DFT results

PBEsol predicts that Zn3BiI3 (space group Pm, monoclinic) (remark: doubtful: the gap is so narrow that the bands may be inverted) has a CBM effective mass of 0.06 m₀.